compound & symmetry & system & method & remark & result \\
\hline
wurtzite AlN & #186 & Zr atom occupying an Al lattice site adjacent to a Mg atom occupying an Al lattice site, charge +1, spin 1/2, about Cs symmetry, nucleus: Al with 4 N at 1.87 to 1.91 Å, 1.91 Å from the atom with the most spin, mean of 2 alike & DD-PBE0 on HSE06 geometries & - & aluminum-27 nuclear quadrupole coupling eQV_zz/h 5.96 MHz; atomic spin population (Voronoi partitioning) -0.004 electrons \\
gas-phase dissociative electron attachment e⁻ + SeH(NEt2) → Se(NEt2) + H⁻ & - & - & B2GP-PLYP-D3(BJ)//ωB97X-D3(BJ) & not checked against measurements & thermochemical threshold Eth(0 K) 2.07 eV \\
single F atom on free-standing 1L h-BN with a four-atom vacancy of one B plus its three first neighbours & - & where the atom lands & HSE06-D3(BJ) on r²SCAN+rVV10 geometries & bonds of the sheet break open & net spin magnetic moment μs 1 Bohr magnetons; calculated Γ-point band gap (68-atom sheet supercell) 3.18 eV \\
non-crystalline Ga-Zn oxide of metal composition Ga:Zn = 1:5 & - & Zn atom (bonded to 5 O; 3.64 Å from the defect) at interstitial H (charge -1; as a hydroxyl; nearest metals Zn at 2.5 Å, Zn at 2.5 Å, Zn at 3.3 Å, Zn at 3.4 Å and Zn at 3.6 Å) & HSE06 on r²SCAN geometries & such values missed their lab check; a learned potential made the glass; it may ionize in a larger cell; metals trap two of the electrons, and in HSE06 such forms are almost never as stable as charge +1 & electric quadrupole interaction constant C_Q(⁶⁷Zn) -31.2 MHz \\
gaseous SiHI2 & - & name: diiodosilyl radical & binary-encounter-Bethe (BEB) theory on G0W0 levels//ωB97X-D3(BJ) & not checked against measurements & total EI cross section (70 eV) 14.8 Å²; total EI cross section (100 eV) 13.4 Å²; total EI cross section (200 eV) 9.54 Å²; total EI cross section (500 eV) 5.17 Å²; total EI cross section (1000 eV) 3.03 Å² \\
h-BN & P63/mmc & Al on B's site next to B on N's site, at the measured lattice, charge +1, spin 1/2, about Cs symmetry & DD-PBE0 on HSE06 geometries & - & net unpaired spin on all aluminum atoms combined 0.13 electrons; net unpaired spin on all boron atoms combined 0.58 electrons; net unpaired spin on all nitrogen atoms combined 0.29 electrons \\
Sn-O bond cleavage of the Sn(OH)3-OSn(OH)2CH3 cluster for a tin-oxo resist, by OH⁻ anion in aqueous solution & - & 3 additional explicit water molecules, 1 M etchant, hydrolysis & ωB97M-V/C-PCM//B3LYP-D4 & this method missed its lab check; the metal has fewer neighbors than in many solids, so may react far more easily than its film; the metal may hold too few waters; ωB97M-V's barriers on metals are below measured ones; forms with a further bridge, which can be much lower, were left out & Gibbs energy of activation at 25 °C taken as the largest increase from the reactants or any preceding minimum 39.2 kJ/mol; log₁₀(k_TST/s⁻¹) per bond (25 °C, [etchant] = 1 M) 5.9 \\
pre-reaction complex of the gas-phase protolysis InClI2 + HI → InI3 + HCl & - & multiplicity = 1 & ωB97X-D3(BJ) & - & In–Cl distance (bond broken in the reaction) 2.32 Å; bond order (Mayer) of the In–Cl bond broken on going from reactants to products 0.98; H–I distance (bond broken in the reaction) 1.61 Å; bond order (Mayer) of the H–I bond broken on going from reactants to products 0.96; indium–iodine distance for the bond that the reaction forms 2.97 Å; Mayer bond order (MBO) of the In–I bond created during the reaction 0.36 \\
single tantalum adatom on titanium (0001) subjected to 1.5% in-plane biaxial compression & - & - & PBEsol & the same calculation in r2SCAN+rVV10 missed its lab check on metal adatoms; the program warned about an electronic state; functionals disagree on its spin & adatom adsorption energy E_ads (gas-phase atom as zero, negative if bound) -6.972 eV \\
Ru(EtCp)2 adsorbed on Al-terminated RuAl(100) precovered with 13.6 H per nm² & - & 1.61 nm² surface supercell & r²SCAN+rVV10//rev-vdW-DF2 & the same calculation in rev-vdW-DF2 missed its lab check on clean surfaces & chemisorption or physisorption energy (negative if bound) -1.73 eV \\
ordered In0.25Al0.75As & #215 & Au atom occupying an Al lattice site, alloy with ordered site occupancies & DD-RSH-CAM & a lower state may be missing & maximum stable charge state 1 e \\
interfacial P at coincident Rh(111)/TiN(001) & - & one solute atom per 1.00 nm², with TiN strained 2.4% and -0.8% to fit a 16:11 surface-cell match at 4.3° rotation & r2SCAN & not checked against measurements; an idealized interface, with no sites tried inside the TiN; the host has moments that may be an artifact & free-surface segregation energy of a solute from a substitutional site in bulk Rh to the Rh fracture surface (negative if bound) -1.89 eV \\
wurtzite GaN co-doped with Ca (12.5% of cation sites) and Ge (12.5% of cation sites) & - & fully relaxed, single Ga36Ca6Ge6N48 SQS, single domain & LDA & the same calculation in r2SCAN+rVV10 missed its lab check & piezoelectric modulus d33 4.4 pm/V; piezoelectric modulus d31 -2.1 pm/V; piezoelectric modulus d15 -4.4 pm/V; thin-film piezoelectric coefficient d33,f along c, substrate-clamped 2.98 pm/V \\
Mg on Zr's site in amorphous Ru50Zr50 & - & mean over sites & RPBE on r²SCAN geometries & not checked against measurements; a learned potential made the glass; only 1 site gave a value & substitutional formation energy referenced to bulk Mg and bulk Zr 1.04 eV \\
non-crystalline In-Zn oxide of metal composition In:Zn = 1:3 & - & H atom (neighbours Zn at 1.61 Å (which has 3 O), Zn at 1.66 Å (2 O); nearest O at 2.56 and 2.63 Å) at an O vacancy holding one H (charge 0; as H on metal; the missing O was bonded to 1 In and 3 Zn; nearest metals Zn at 1.6 Å, In at 2.1 Å, Zn at 2.1 Å, Zn at 2.1 Å and Zn at 3.1 Å) & r2SCAN & a learned potential made the glass; it may ionize in a larger cell; this form is never the stable one in HSE06 & s-projected atomic spin population (PAW sphere) 0.041 electrons \\
surface step SiH3CH3* → CH3* + SiH3* on Si-terminated tetragonal MoSi2(112) with a preadsorbed O coverage of 12.1 nm⁻² & - & 1.24 nm² surface supercell & rev-vdW-DF2 & this method missed its lab check on clean surfaces' barriers; the layer has a lower arrangement that the search missed; the surface itself rearranges; may include a further rebuilding of the surface; only an estimate, as no saddle converged; it binds differently on the clean surface & difference in gas-referenced transition-state energy between the covered and clean surfaces (covered − clean) -0.23 eV \\
periodic bulk crystal of SnF4 & I4/mmm & etch reaction SnF4(s) + 4 HI(g) → SnI4(g) + 4 HF(g) & rev-vdW-DF2//r²SCAN+rVV10 & only r2SCAN+rVV10 has a lab check's verdict & total reaction energy per atom removed -1.09 eV \\
amorphous 1:1:2 indium-gallium-zinc oxide & - & O atom (bonded to 2 In and 2 Zn; 2.59 Å from the defect) at interstitial H (charge -1; as a hydroxyl; nearest metals Zn at 2.5 Å, Zn at 2.6 Å, Zn at 2.6 Å, Zn at 2.6 Å and In at 2.7 Å) & HSE06 on r²SCAN geometries & such values missed their lab check; a learned potential made the glass; it may ionize in a larger cell; metals trap two of the electrons, and in HSE06 such forms are almost never as stable as charge +1; includes a lasting rearrangement of the glass & oxygen-17 quadrupolar coupling C_Q 1.75 MHz \\
Br in place of one Al atom 5.7 Å below the Al-terminated NiAl(100) surface & - & - & rev-vdW-DF2 & this method missed its lab check on pure metals; the clean slab may be magnetic & Br_Al defect formation energy with chemical potentials fixed by gas-phase HBr minus ½ H2 for Br and the elemental solid for Al 4.29 eV \\
hydroxylated α-Al2O3(0001), with 15.3 bridging OH per nm² & - & ordered monolayer of the aminosilane C16H34F3NSi (O-H* + R-SiMe2(NMe2) → O-SiMe2R* + HNMe2, R = 12,12,12-trifluorododecyl), 2.56 molecules per nm², 2 per cell & BEEF-vdW on rev-vdW-DF2 geometries & not checked against measurements & reaction energy per molecule relative to the uncoated surface and gas-phase molecules (negative = favorable) -0.78 eV \\
clean Mo(110) & - & ordered monolayer of the carboxylic acid C12H22O2 (R-COOH → RCOO* + ½ H2, R = undec-10-enyl) & rev-vdW-DF2 & this kind of calculation missed its lab check; at one density or more, a carboxylate has bent over, and binds through its carbon too & coverage Γ of lowest E per molecule (tested at 3.58, 4.09 and 4.77) 3.58 molecules/nm² \\
solid Zr(hmds)2(NMe2)Cl & - & P21/c phase, molecular solid, 8 formula units in each primitive cell & rev-vdW-DF2 & - & mean Zr–Cl bond distance 2.443 Å; mean Zr–N bond distance 2.063 Å; shortest intermolecular H···H distance 2.15 Å; smallest intermolecular Cl–H separation 2.79 Å; shortest intermolecular C···C distance 3.41 Å \\
an O vacancy with added F near the interface of SiO2 on Si(001) (model 2) & - & 0.8 Å into the Si from interface 1 & HISS & one site in one model; the passivant doesn't stay bonded at the defect; not checked against measurements & binding energy of F relative to a free F atom (positive if bound), charge state 0 before and after binding 3.88 eV \\
Mo_Zn-doped MgZnO2 (Pmc21) at 6.25% site fraction, 1.3×10²¹ Mo/cm³ & - & ordered alloy, periodic array of neutral dopants, at the undoped r2SCAN lattice, site symmetry 1 & r2SCAN & not checked against measurements; another form is close in energy, and other methods may prefer it; dopant states pin the Fermi level, so the carrier count is an estimate & Δ(EF − E_CBM) on switching on spin-orbit coupling for the pristine host in the rigid-band approximation (RBA) at the same n-type carrier density 0.000 eV \\